Calculated properties

According to r2SCAN, Ru in place of Si at the coincidence-lattice heterointerface of C54 TiSi₂(001) and body-centred cubic Ta(110) (substituting on the most compressed Si site, one solute atom per 1.18 nm², matched at 6:15 surface cells, rotated by 10.7°, Ta strained by 1.6% and 0.2%, with a the shortest axis and c the longest) (remark: not checked against measurements; an idealized interface, with no sites tried inside the Ta) has a segregation energy from a substitutional site in bulk TiSi2 (negative if bound) of -1.61 eV.
According to r2SCAN, the Ni_Si substitutional defect at the (113) twin boundary in C54-type TiSi₂ (in place of one silicon atom 0.4 Å off the boundary plane, one impurity atom per 0.72 nm², indexed with a < b < c) (remark: not checked against measurements; the solute relaxes over 1 Å off that site) has a segregation energy from a substitutional site in bulk TiSi2 (negative if bound) of -1.81 eV.
According to r2SCAN, sulfur substituted on a Si site at the CSL interface between C54-type TiSi₂(001) and N-terminated TiN(111) (a single solute atom per 1.38 nm², 7:19 in-plane cell ratio, misoriented by 4.2°, TiN strained -3.1%/-3.6%, shortest axis taken as a and longest as c) (remark: not checked against measurements; an idealized interface, with no sites tried inside the TiN) has a segregation energy from a substitutional site in bulk TiSi2 (negative if bound) (most stable site) of -0.70 eV.
According to r2SCAN, Cl_Si at the coincidence-site interface between C54 TiSi₂(001) and wz-AlN(0001̄) terminated by N (substituting on the most compressed Si site, one solute atom per 0.79 nm², matched at 4:9 surface cells, rotated by 0.1°, AlN strained by 2.5% and 1.9%, with a the shortest axis and c the longest) (remark: not checked against measurements; an idealized interface, with no sites tried inside the AlN) has a segregation energy from a substitutional site in bulk TiSi2 (negative if bound) of -0.22 eV.